First-principles data

Task: estimate the MACE-MPA-0 (machine-learned potential) result for rhombohedral ScAlO3 [No. 155] (ordering with R32 symmetry, 88% of pairs unlike).
Answer: VRH shear modulus G 90.78 GPa, modulus of elasticity (Hill average) 235.8 GPa, c11 354.0 GPa, c12 158.1 GPa, c13 104.3 GPa and c33 324.3 GPa
As measured, ScAlO3 (perovskite, Pnma) has a shear modulus of 140 GPa (isotropic aggregate).